DFT results

Ge(NH3)F2 (Cm)
functional: the Bethe-Salpeter equation (on r2SCAN's bands)
lowest singlet exciton binding energy from the Bethe–Salpeter equation: 1.477 eV
energy offset ΔE of the lowest optically bright exciton from the lowest singlet state: 0.000 meV
energy of the first non-dark singlet exciton relative to the lowest singlet: 0.000 meV
total oscillator strength density of the lowest-lying bright exciton: 3.28 per nm³
first bright exciton's oscillator strength in its most strongly absorbed polarisation: 9.8 per nm³
ΔE_ST: 1644.2 meV

CaMgGe (Pnma)
functional: r2SCAN+rVV10
highest hole effective mass in any crystal direction: 0.90 mₑ
energy separation to the next band at the valence band maximum: 0.11 eV
minimum energy separation to the next conduction band for states near the CBM: 0.00 eV
closest approach in energy of the top valence band to the next lower band around the VBM: 0.06 eV
average effective mass of the heavier carrier: 0.56 mₑ
contrast between electron and hole directions: 18.6

Sr2CdP2 (Pmmn)
functional: r2SCAN meta-GGA
electron effective mass: 0.31 mₑ

BiIrTe (Pmn21)
functional: DFT (PBEsol)
ρ_calc: 12.13 g/cm^3
density of states at the Fermi energy: 0.17 per eV per atom
observed: BiIrTe (pyrite-type derivative): density 12.79 g/cm³ (298 K, X-ray density)